Relaxed structures from a DFT study of Mn on Si's site at the 30° Shockley partial in Si (Fd-3m)

They can include metastable forms and reference structures, such as a clean host or a free molecule. Learned potentials proposed many of the starting structures, and made any amorphous part.

The defect in the perfect supercell (MnSi575, charge -2, net moment 5 μB), relaxed in r2SCAN:
576
Lattice="20.0042 -18.8602 0 20.0042 18.8602 0 0 0 15.3993" pbc="T T T"
Si 20.003 -16.504 0
Si 22.225 -15.718 0
Si 15.559 -13.36 0.001
Si 22.227 -13.36 0.001
Si 17.781 -12.573 0
Si 24.449 -12.573 0
Si 11.113 -10.217 0
Si 17.782 -10.216 0
Si 24.454 -10.214 0.001
Si 13.336 -9.43 0
Si 20.005 -9.431 0
Si 13.336 -7.073 0
Si 20.004 -7.073 0
Si 26.657 -7.066 0.019
Si 8.89 -6.285 0
Si 15.558 -6.287 0
Si 22.226 -6.288 0
Si 8.89 -3.928 0
Si 15.559 -3.929 0
Si 22.23 -3.93 0
Si 4.442 -3.143 0
Si 11.113 -3.141 0
Si 17.783 -3.145 0
Si 24.455 -3.147 -0.001
Si 4.444 -0.786 0
Si 11.114 -0.784 0
Si 17.783 -0.788 0
Si 24.453 -0.788 0
Si 31.106 -0.774 0.018
Si 6.667 0.001 0
Si 13.336 0.003 0
Si 20.006 -0.001 0
Si 26.677 -0.003 -0.001
Si 6.668 2.358 0
Si 13.336 2.361 -0.001
Si 20.004 2.357 0
Si 26.673 2.355 0
Si 33.34 2.353 0.001
Si 8.891 3.148 0.001
Si 15.56 3.145 -0.001
Si 22.227 3.143 0
Si 28.895 3.145 0
Si 35.562 3.144 0
Si 15.556 5.502 -0.001
Si 22.226 5.501 0
Si 28.893 5.502 -0.001
Si 11.115 6.304 -0.001
Si 17.779 6.29 0
Si 24.449 6.287 0
Si 31.117 6.286 0
Si 24.448 8.645 0
Si 13.352 9.439 0.024
Si 19.999 9.431 0
Si 26.671 9.432 0
Si 13.359 11.771 0.027
Si 20.001 11.79 -0.001
Si 26.672 11.789 0
Si 15.555 12.556 0.024
Si 22.224 12.572 -0.001
Si 22.223 14.931 -0.001
Si 17.765 15.709 -0.001
Si 20 18.857 0.001
Si 18.89 -15.719 1.925
Si 18.892 -13.361 1.925
Si 25.564 -13.357 1.924
Si 14.447 -12.573 1.925
Si 21.114 -12.575 1.925
Si 14.447 -10.216 1.925
Si 21.116 -10.217 1.926
Si 27.79 -10.21 1.921
Si 10.001 -9.429 1.924
Si 16.67 -9.43 1.925
Si 23.337 -9.43 1.925
Si 10.003 -7.072 1.924
Si 16.669 -7.073 1.925
Si 23.324 -7.072 1.934
Si 30.016 -7.064 1.908
Si 12.224 -6.286 1.924
Si 18.892 -6.289 1.925
Si 25.54 -6.289 1.933
Si 32.254 -6.305 1.921
Si 5.555 -3.928 1.924
Si 12.225 -3.928 1.924
Si 18.895 -3.932 1.924
Si 25.565 -3.931 1.926
Si 32.224 -3.942 1.907
Si 27.793 -3.15 1.914
Si 34.446 -3.152 1.917
Si 7.778 -3.142 1.925
Si 14.448 -3.142 1.924
Si 21.118 -3.145 1.925
Si 1.111 -0.786 1.925
Si 7.78 -0.785 1.925
Si 14.448 -0.785 1.924
Si 21.118 -0.787 1.924
Si 27.786 -0.79 1.926
Si 34.447 -0.793 1.921
Si 3.333 0.001 1.925
Si 10.002 0.002 1.925
Si 16.672 -0.001 1.924
Si 23.341 -0.002 1.924
Si 30.002 0.02 1.933
Si 36.669 -0.005 1.923
Si 3.335 2.358 1.925
Si 10.003 2.359 1.925
Si 16.67 2.356 1.924
Si 23.339 2.356 1.924
Si 30 2.371 1.934
Si 36.672 2.353 1.924
Si 5.557 3.146 1.925
Si 12.225 3.148 1.925
Si 18.893 3.144 1.925
Si 25.562 3.142 1.924
Si 32.228 3.144 1.925
Si 12.226 5.504 1.922
Si 18.891 5.502 1.924
Si 25.561 5.5 1.924
Si 32.228 5.5 1.926
Si 7.782 6.292 1.923
Si 14.457 6.271 1.938
Si 21.114 6.288 1.924
Si 27.783 6.289 1.925
Si 14.45 8.62 1.928
Si 21.113 8.646 1.924
Si 27.783 8.646 1.924
Si 10.009 9.438 1.917
Si 16.666 9.432 1.927
Si 23.336 9.431 1.925
Si 16.693 11.793 1.928
Si 23.338 11.789 1.924
Si 18.91 12.57 1.938
Si 25.56 12.575 1.924
Si 18.89 14.929 1.922
Si 21.111 15.716 1.925
Si 20.003 -16.504 3.85
Si 22.226 -15.717 3.85
Si 15.557 -13.362 3.85
Si 22.228 -13.359 3.85
Si 24.451 -12.571 3.849
Si 11.112 -10.215 3.85
Si 24.453 -10.213 3.85
Si 13.335 -9.43 3.85
Si 26.676 -9.428 3.847
Si 13.334 -7.072 3.849
Si 26.675 -7.069 3.847
Si 8.893 -6.285 3.848
Si 15.556 -6.287 3.849
Si 28.904 -6.292 3.839
Si 8.891 -3.928 3.849
Si 15.559 -3.929 3.849
Si 28.899 -3.932 3.846
Si 35.557 -3.933 3.845
Si 31.125 -3.15 3.839
Si 4.444 -3.142 3.85
Si 11.114 -3.142 3.85
Si 17.783 -3.146 3.848
Si 24.453 -3.145 3.849
Si 4.446 -0.784 3.85
Si 11.114 -0.785 3.85
Si 17.784 -0.79 3.848
Si 31.114 -0.79 3.847
Si 37.783 -0.79 3.848
Si 6.668 0.002 3.85
Si 13.337 0.001 3.85
Si 20.005 -0.001 3.849
Si 26.674 -0.003 3.849
Si 33.338 -0.005 3.847
Si 6.67 2.36 3.85
Si 13.337 2.358 3.85
Si 20.005 2.357 3.849
Si 33.338 2.353 3.849
Si 8.892 3.148 3.85
Si 22.227 3.143 3.849
Si 35.56 3.14 3.849
Si 8.894 5.505 3.849
Si 22.227 5.501 3.849
Si 11.117 6.293 3.849
Si 24.449 6.287 3.849
Si 17.779 8.645 3.848
Si 24.449 8.645 3.849
Si 11.116 8.651 3.846
Si 13.341 9.433 3.846
Si 26.671 9.434 3.848
Si 26.675 11.791 3.847
Si 15.557 12.568 3.846
Si 22.227 14.931 3.85
Si 17.776 15.712 3.849
Si 20.001 18.858 3.85
Si 17.779 -12.575 3.85
Si 17.78 -10.217 3.85
Si 20.003 -9.431 3.85
Si 19.997 -7.074 3.854
Si 22.216 -6.288 3.856
Si 22.228 -3.93 3.851
Si 24.45 -0.787 3.851
Si 26.672 2.356 3.851
Si 15.564 3.133 3.856
Si 28.891 3.154 3.855
Si 15.563 5.486 3.857
Si 28.891 5.508 3.854
Si 17.782 6.287 3.851
Si 31.116 6.288 3.85
Si 20.004 9.43 3.851
Si 13.326 11.794 3.855
Si 20.019 11.789 3.857
Si 22.237 12.573 3.855
Si 18.89 -15.719 5.775
Si 18.892 -13.361 5.775
Si 25.564 -13.356 5.775
Si 14.445 -12.575 5.775
Si 21.115 -12.574 5.775
Si 14.446 -10.217 5.775
Si 21.117 -10.216 5.775
Si 27.788 -10.211 5.775
Si 10.001 -9.428 5.775
Si 16.668 -9.431 5.775
Si 23.34 -9.43 5.775
Si 10.002 -7.071 5.775
Si 16.663 -7.073 5.775
Si 23.339 -7.072 5.775
Si 30.007 -7.067 5.775
Si 12.224 -6.286 5.775
Si 18.882 -6.288 5.775
Si 25.565 -6.289 5.775
Si 32.235 -6.291 5.775
Si 5.558 -3.927 5.775
Si 12.225 -3.929 5.775
Si 18.893 -3.931 5.775
Si 25.565 -3.93 5.775
Si 32.224 -3.932 5.775
Si 34.45 -3.15 5.774
Si 7.78 -3.141 5.775
Si 14.447 -3.143 5.775
Si 21.116 -3.144 5.775
Si 27.791 -3.149 5.775
Si 1.11 -0.787 5.775
Si 7.781 -0.784 5.775
Si 14.448 -0.787 5.775
Si 21.116 -0.786 5.775
Si 27.785 -0.79 5.775
Si 34.447 -0.791 5.774
Si 3.333 0.001 5.775
Si 10.003 0.003 5.775
Si 16.674 -0.01 5.775
Si 23.338 0 5.775
Si 30.009 -0.003 5.775
Si 36.671 -0.005 5.775
Si 16.676 2.343 5.775
Si 3.335 2.358 5.775
Si 10.004 2.361 5.775
Si 23.337 2.358 5.775
Si 30.004 2.356 5.775
Si 36.672 2.354 5.775
Si 5.557 3.146 5.775
Si 12.227 3.147 5.775
Si 18.895 3.141 5.775
Si 25.56 3.143 5.775
Si 32.227 3.141 5.775
Si 12.226 5.505 5.775
Si 18.894 5.499 5.775
Si 25.559 5.502 5.775
Si 32.227 5.499 5.775
Si 7.782 6.291 5.775
Si 14.451 6.287 5.775
Si 21.117 6.286 5.775
Si 27.779 6.297 5.774
Si 14.444 8.646 5.775
Si 21.117 8.643 5.775
Si 27.781 8.652 5.775
Si 10.008 9.434 5.775
Si 16.669 9.431 5.775
Si 23.34 9.43 5.775
Si 16.667 11.791 5.774
Si 23.353 11.788 5.775
Si 18.894 12.571 5.775
Si 25.57 12.575 5.775
Si 18.89 14.93 5.775
Si 21.113 15.715 5.775
Si 20.003 -16.504 7.7
Si 22.226 -15.717 7.7
Si 15.557 -13.362 7.699
Si 22.228 -13.359 7.7
Si 17.779 -12.575 7.699
Si 24.451 -12.572 7.7
Si 11.112 -10.215 7.699
Si 17.78 -10.217 7.699
Si 24.453 -10.213 7.7
Si 13.335 -9.43 7.7
Si 20.003 -9.431 7.699
Si 26.676 -9.428 7.702
Si 13.334 -7.072 7.7
Si 19.997 -7.074 7.695
Si 26.675 -7.069 7.702
Si 8.893 -6.285 7.701
Si 15.555 -6.287 7.701
Si 22.216 -6.288 7.694
Si 28.904 -6.292 7.711
Si 8.891 -3.928 7.7
Si 15.559 -3.929 7.7
Si 22.229 -3.93 7.699
Si 28.899 -3.933 7.704
Si 35.557 -3.933 7.704
Si 31.125 -3.15 7.711
Si 4.444 -3.142 7.699
Si 11.114 -3.142 7.7
Si 17.783 -3.146 7.701
Si 24.453 -3.145 7.7
Si 4.446 -0.784 7.699
Si 11.114 -0.785 7.7
Si 17.783 -0.79 7.702
Si 24.45 -0.787 7.698
Si 31.114 -0.79 7.702
Si 37.782 -0.79 7.701
Si 6.668 0.002 7.7
Si 13.337 0.001 7.7
Si 20.005 -0.001 7.7
Si 26.674 -0.003 7.7
Si 33.338 -0.005 7.702
Si 6.67 2.36 7.7
Si 13.337 2.358 7.7
Si 20.005 2.357 7.701
Si 26.672 2.356 7.699
Si 33.337 2.353 7.7
Si 8.892 3.148 7.7
Si 15.564 3.133 7.694
Si 22.227 3.143 7.701
Si 35.56 3.14 7.7
Si 28.891 3.154 7.694
Si 8.894 5.506 7.701
Si 15.563 5.486 7.693
Si 22.227 5.501 7.701
Si 28.891 5.508 7.696
Si 11.117 6.293 7.701
Si 17.782 6.287 7.698
Si 24.449 6.287 7.7
Si 31.116 6.288 7.699
Si 17.78 8.646 7.701
Si 24.449 8.645 7.7
Si 11.116 8.651 7.704
Si 13.341 9.433 7.704
Si 20.004 9.43 7.698
Si 26.671 9.434 7.701
Si 13.327 11.795 7.694
Si 20.019 11.788 7.692
Si 26.675 11.791 7.702
Si 15.558 12.568 7.703
Si 22.237 12.573 7.694
Si 22.227 14.931 7.7
Si 17.777 15.712 7.701
Si 20.001 18.858 7.7
Si 18.89 -15.719 9.624
Si 18.892 -13.361 9.624
Si 25.564 -13.357 9.625
Si 14.446 -12.573 9.624
Si 21.114 -12.574 9.624
Si 14.447 -10.216 9.624
Si 21.116 -10.217 9.624
Si 27.79 -10.21 9.628
Si 10.001 -9.429 9.625
Si 16.67 -9.43 9.624
Si 23.337 -9.43 9.624
Si 10.003 -7.072 9.626
Si 16.669 -7.073 9.625
Si 23.324 -7.072 9.616
Si 30.017 -7.064 9.642
Si 12.224 -6.286 9.626
Si 18.892 -6.289 9.625
Si 25.541 -6.289 9.617
Si 32.255 -6.305 9.629
Si 5.555 -3.928 9.625
Si 12.225 -3.928 9.625
Si 18.895 -3.932 9.625
Si 25.565 -3.931 9.624
Si 32.224 -3.942 9.642
Si 27.793 -3.15 9.635
Si 34.446 -3.152 9.632
Si 7.778 -3.142 9.625
Si 14.448 -3.142 9.625
Si 21.118 -3.145 9.625
Si 1.111 -0.786 9.624
Si 7.78 -0.785 9.625
Si 14.448 -0.785 9.625
Si 21.118 -0.787 9.625
Si 27.786 -0.79 9.623
Si 34.447 -0.794 9.628
Si 3.333 0.001 9.624
Si 10.002 0.002 9.624
Si 16.672 -0.001 9.625
Si 23.341 -0.002 9.625
Si 30.001 0.02 9.616
Si 36.669 -0.005 9.626
Si 3.335 2.358 9.624
Si 10.003 2.359 9.625
Si 16.67 2.356 9.625
Si 23.339 2.356 9.625
Si 30 2.371 9.616
Si 36.672 2.353 9.625
Si 5.557 3.146 9.625
Si 12.225 3.148 9.625
Si 18.893 3.144 9.625
Si 25.562 3.142 9.625
Si 32.228 3.144 9.624
Si 12.226 5.504 9.627
Si 18.891 5.502 9.625
Si 25.561 5.5 9.625
Si 32.228 5.5 9.624
Si 7.782 6.292 9.626
Si 14.457 6.271 9.612
Si 21.114 6.288 9.625
Si 27.783 6.289 9.625
Si 14.449 8.62 9.622
Si 21.113 8.646 9.625
Si 27.783 8.646 9.625
Si 10.009 9.438 9.632
Si 16.666 9.433 9.623
Si 23.336 9.431 9.625
Si 16.693 11.794 9.621
Si 23.338 11.789 9.625
Si 18.91 12.57 9.612
Si 25.56 12.575 9.625
Si 18.89 14.929 9.627
Si 21.111 15.716 9.624
Si 20.003 -16.504 11.549
Si 22.225 -15.718 11.549
Si 15.559 -13.36 11.549
Si 22.227 -13.36 11.549
Si 17.781 -12.573 11.549
Si 24.449 -12.573 11.55
Si 11.113 -10.216 11.55
Si 17.782 -10.216 11.549
Si 24.454 -10.214 11.549
Si 13.336 -9.43 11.55
Si 20.005 -9.431 11.55
Si 13.336 -7.073 11.55
Si 20.004 -7.073 11.55
Si 26.657 -7.066 11.531
Si 8.89 -6.285 11.55
Si 15.558 -6.287 11.55
Si 22.226 -6.288 11.549
Si 8.89 -3.928 11.55
Si 15.559 -3.929 11.55
Si 22.231 -3.93 11.549
Si 4.442 -3.143 11.55
Si 11.113 -3.141 11.55
Si 17.783 -3.145 11.55
Si 4.444 -0.786 11.55
Si 11.114 -0.784 11.55
Si 17.783 -0.788 11.55
Si 24.453 -0.788 11.549
Si 31.106 -0.774 11.53
Si 6.667 0.001 11.549
Si 13.336 0.003 11.55
Si 20.006 -0.001 11.55
Si 6.668 2.358 11.55
Si 20.004 2.357 11.55
Si 26.673 2.355 11.549
Si 33.34 2.353 11.549
Si 8.891 3.148 11.549
Si 22.227 3.143 11.55
Si 28.895 3.145 11.549
Si 35.562 3.144 11.549
Si 22.226 5.501 11.55
Si 28.893 5.502 11.55
Si 17.779 6.29 11.549
Si 24.449 6.287 11.55
Si 31.117 6.286 11.55
Si 24.448 8.645 11.55
Si 13.352 9.439 11.526
Si 19.999 9.431 11.549
Si 26.671 9.432 11.549
Si 13.359 11.771 11.523
Si 26.672 11.79 11.55
Si 15.556 12.555 11.525
Si 17.765 15.709 11.55
Si 20 18.857 11.549
Si 26.674 -9.426 11.553
Si 28.875 -6.304 11.565
Si 28.912 -3.941 11.554
Si 35.549 -3.942 11.561
Si 24.455 -3.147 11.551
Si 31.127 -3.119 11.564
Si 37.783 -0.79 11.551
Si 26.677 -0.003 11.55
Si 33.337 -0.003 11.553
Si 13.336 2.361 11.55
Si 15.56 3.146 11.55
Si 8.894 5.504 11.552
Si 15.556 5.502 11.551
Si 11.115 6.304 11.55
Si 17.775 8.648 11.551
Si 11.121 8.662 11.561
Si 20.001 11.79 11.55
Si 22.224 12.572 11.55
Si 22.223 14.93 11.55
Si 18.898 -15.707 13.474
Si 18.898 -13.353 13.474
Si 25.553 -13.373 13.475
Si 14.447 -12.574 13.474
Si 21.119 -12.569 13.474
Si 14.447 -10.217 13.474
Si 21.121 -10.213 13.474
Si 27.78 -10.239 13.474
Si 10.001 -9.429 13.474
Si 16.67 -9.431 13.474
Si 23.342 -9.427 13.474
Si 29.978 -9.421 13.474
Si 10.002 -7.072 13.474
Si 16.67 -7.073 13.474
Si 23.343 -7.069 13.474
Si 29.959 -7.089 13.475
Si 12.224 -6.286 13.474
Si 18.892 -6.288 13.474
Si 25.565 -6.29 13.475
Mn 32.222 -6.282 13.475
Si 5.555 -3.928 13.474
Si 12.225 -3.928 13.474
Si 18.895 -3.93 13.474
Si 25.569 -3.932 13.474
Si 32.228 -3.88 13.474
Si 27.795 -3.151 13.475
Si 7.778 -3.141 13.474
Si 14.448 -3.142 13.474
Si 21.118 -3.145 13.474
Si 34.433 -3.12 13.474
Si 1.106 -0.791 13.474
Si 7.78 -0.784 13.474
Si 14.448 -0.785 13.474
Si 21.118 -0.787 13.474
Si 27.789 -0.792 13.474
Si 34.472 -0.775 13.474
Si 3.327 -0.005 13.474
Si 10.002 0.004 13.474
Si 16.672 -0.001 13.474
Si 23.341 -0.002 13.474
Si 30.011 -0.002 13.474
Si 36.682 0.019 13.474
Si 3.328 2.35 13.474
Si 10.003 2.361 13.474
Si 16.67 2.356 13.474
Si 23.339 2.356 13.474
Si 30.005 2.354 13.474
Si 36.684 2.369 13.474
Si 5.548 3.135 13.474
Si 18.893 3.145 13.474
Si 25.562 3.142 13.474
Si 32.228 3.141 13.474
Si 12.225 3.152 13.475
Si 12.225 5.51 13.474
Si 18.89 5.503 13.474
Si 25.56 5.5 13.474
Si 32.228 5.498 13.474
Si 7.764 6.272 13.475
Si 14.447 6.301 13.474
Si 21.113 6.288 13.474
Si 27.782 6.289 13.474
Si 21.112 8.646 13.474
Si 27.782 8.646 13.474
Si 14.434 8.658 13.474
Si 16.66 9.436 13.474
Si 23.336 9.431 13.474
Si 16.651 11.795 13.474
Si 23.338 11.789 13.474
Si 18.878 12.568 13.474
Si 25.56 12.575 13.474
Si 18.883 14.926 13.474
Si 21.106 15.712 13.474
Si 26.674 -9.427 15.396
Si 28.874 -6.304 15.385
Si 28.912 -3.941 15.395
Si 35.549 -3.942 15.387
Si 31.127 -3.119 15.384
Si 37.783 -0.79 15.397
Si 33.337 -0.003 15.395
Si 8.894 5.504 15.397
Si 17.775 8.648 15.398
Si 11.121 8.661 15.387
